Calculated properties

Q: What does HSE06 give for a Hf atom (bonded to 7 O at 2.00 to 2.44 Å; 3.0 Å from the defect's centre; 3.1 Å into the amorphous HfO2 from the interface) at an O vacancy (charge +2; 1.1 Å into the amorphous HfO2 from the interface) in a stack of amorphous HfO2 on amorphous InGa3Zn2O8 (remark: one small model of the interface; includes a wider rearrangement of the stack)?
A: The q_IAO(Hf) in the ground state is 1.54 e.

Q: What does HSE06 give for a Hf atom (bonded to 6 O at 2.00 to 2.33 Å; 2.1 Å from the defect's centre; 1.1 Å into the amorphous HfO2 from the SiO2/HfO2 interface nearest the channel's upper face) at an O vacancy (charge +2; 0.9 Å into the amorphous HfO2 from the SiO2/HfO2 interface nearest the channel's upper face) in a stack of HfO2/SiO2 gate stack on Si(110) (remark: one small model of the interface; includes a wider rearrangement of the stack)?
A: The q_IAO(Hf) in the ground state is 1.60 e.

Q: What does HSE06 give for a Hf atom (bonded to 6 O at 2.06 to 2.42 Å; 2.1 Å from the defect's centre; 6.8 Å into the amorphous HfO2 from the interface) at an O vacancy (charge 0; 5.3 Å into the amorphous HfO2 from the interface) in a stack of HfO2 on Si(001) (remark: one small model of the interface)?
A: The q_IAO(Hf) in the ground state is 1.41 e.